Within r2SCAN+rVV10, the band of the bend of OH bonded to two Zn (mixed with the bend of OH bonded to Ga and In; the lower in wavenumber of 2 such; one mode per cell) at the reacting site after the step O-H* + AlMe3 → O-AlMe2* + CH4 on amorphous InGaZnO4 surface carrying 6.9 × 10¹⁴ OH/cm² (cell covering 1.2 square nanometres) (remark: such values missed their lab check in r2SCAN+rVV10; one small patch, and a learned potential made the glass; the product may have lower forms) is found to have a harmonic frequency of 785 cm⁻¹ and a harmonic frequency of the deuterated isotopologue (D replacing H) of 573 cm⁻¹.